Task: estimate the transition-state theory on optB88-vdW//r2SCAN+rVV10 result for the reaction Mo(cht)(CO)3 → Mo(cht)(CO)2* + CO* (Mo(cht)(CO)3 = tricarbonyl(cycloheptatriene)molybdenum) at a full inhibitor layer of pyridine (bound by pyridine → C5H4N* + ½ H2; 4.5 per nm²) on bare TiN(100) slab (surface cell area 1.78 nm², p = 10 Pa) (remark: not checked against measurements; from a constrained structure, not a true saddle; its electronic state is in doubt; the final products' energy is unknown; with estimated vibrations).
Answer: log10 of the net rate per site in s⁻¹, ignoring competing reactions (150 °C) -75.2, log10 of the net rate per site in s⁻¹, ignoring competing reactions (250 °C) -61.5 and log10 of the net rate per site in s⁻¹, ignoring competing reactions (350 °C) -52.1

Task: estimate the transition-state theory on r2SCAN+rVV10 result for the reaction N-H* + RuO4 → N-RuO3(OH)* (with one of the surface's N pulled off it and onto the Ru in the product's settled form) on monoclinic HfO2(001) (aminated, bridging NH2: 3.8 nm⁻², bridging OH: 3.8 nm⁻²) (surface cell area 1.06 nm², p = 10 Pa) (remark: this method missed its lab check on sticking probabilities; includes a rearrangement of the surface; the product can fall back, so it assumes a further step that takes 1 s; the slab has a lower form).
Answer: log10 of the net rate per site in s⁻¹, ignoring competing reactions (150 °C) -5.5, log10 of the net rate per site in s⁻¹, ignoring competing reactions (250 °C) -4.3, log10 of the net rate per site in s⁻¹, ignoring competing reactions (350 °C) -3.9 and log10 of the net rate per site in s⁻¹, ignoring competing reactions (450 °C) -4.8

Task: estimate the transition-state theory on optB88-vdW//r2SCAN+rVV10 result for the reaction LaCp3 → C15H14La* + H* (by C-H scission; LaCp3 = tris(cyclopentadienyl)lanthanum) at a full inhibitor layer of butanethiol (bound by BuSH → C4H9S* + ½ H2; 6.1 per nm²) on bare W(110) (1.48 nm² cell, gas at 10 Pa) (remark: not checked against measurements; from a constrained structure, not a true saddle; the final products' energy is unknown; the inhibitors move aside, over an unknown barrier; with estimated vibrations).
Answer: log10 of the net rate per site in s⁻¹, ignoring competing reactions (150 °C) -83.2, log10 of the net rate per site in s⁻¹, ignoring competing reactions (250 °C) -67.8 and log10 of the net rate per site in s⁻¹, ignoring competing reactions (350 °C) -57.4

Q: What does HSE06-D3(BJ)//r2SCAN+rVV10 give for tricarbonyl(trimethylenemethane)ruthenium adsorbed on a full inhibitor layer of 1,3-diisopropylimidazol-2-ylidene (bound by IiPr + H* → C9H17N2*; 0.7 per nm²) on SiOCH model surface of methylated a-SiO2 (2.8 Si-CH3/nm², 1.4 OH/nm²) (surface cell area 1.45 nm²) (remark: not checked against measurements; one patch of a glass that a learned potential made; the slab may have a lower form)?
A: The molecular adsorption energy (negative if bound) is -0.63 eV.